DFT results

At the r2SCAN+rVV10 level, a Ni (111)/Pt₂Si (112) (ThH2 structure) stack shows an equilibrium interface separation d_eq of 2.02 Å. According to r2SCAN+rVV10, a CuAu (101)/TaN (110) (rock salt structure) stack has an equilibrium interface separation d_eq of 2.06 Å. At the r2SCAN+rVV10 level, a Pt (111)/ZnWO₄ (010) (wolframite structure) stack shows an equilibrium interface separation d_eq of 2.22 Å. According to r2SCAN+rVV10, a Li (110)/La₂SiO₅ (−101) (X1 oxyorthosilicate structure) stack has an equilibrium interface separation d_eq of 1.54 Å. At the r2SCAN+rVV10 level, a Hf (0001)/NiSi₂ (111) (fluorite structure) stack shows an equilibrium interface separation d_eq of 1.96 Å. At the r2SCAN+rVV10 level, W(110) on B2O3(01−11) (trigonal boria structure) shows an equilibrium interface separation d_eq of 2.16 Å. According to r2SCAN+rVV10, a Ta (110)/BaO (110) (rock salt structure) stack has an equilibrium interface separation d_eq of 1.84 Å. At the r2SCAN+rVV10 level, Au(111) on La2SiO5(−101) (X1 oxyorthosilicate structure) shows an equilibrium interface separation d_eq of 2.17 Å.